DFT results

| compound | case | theory | remark | oxygen K-edge XAS onset (0.25 Mb cross-section threshold) [eV] | centroid energy of the O K-edge absorption spectrum between 528 and 548 eV [eV] | O K-edge absorption peak energy (single peak) [eV] |
|---|---|---|---|---|---|---|
| InGaZnO4 in the amorphous state | O atom (of a hydroxyl; neighbours Zn at 1.93 Å (which has 4 O), In at 2.13 Å (6 O), Zn at 2.17 Å (5 O); H at 0.979 Å; 0.98 Å from the defect) at interstitial H (charge +1; as a hydroxyl; nearest metals Zn at 2.2 Å, Zn at 2.4 Å, In at 2.5 Å, Ga at 2.7 Å and Ga at 2.8 Å), 1 eV broadening, energies calibrated against the measured ZnO peak | r²SCAN with half a core hole | such values missed their lab check; a learned potential made the glass | 533.97 | 540.38 | 539.6 |